{"compound": "strontium silver chromium selenide SrAgCrSe3", "space_group": "No. 11", "system": "neutral Se-on-Ag antisite (SeAg), cell size N_atoms = 24", "method": "AM05+U", "remark": "doubtful: the moment doesn't fit the electron count, so bands are partly filled on this k-mesh", "net spin moment of the cell [μB]": 12.33, "largest spin moment on one atom [μB]": 3.619}
{"compound": "Ti8Ta", "space_group": "I4/mmm", "system": "(110) surface, 12.2 Å film", "method": "r2SCAN+D3(BJ)-ATM", "work function [eV]": 4.17}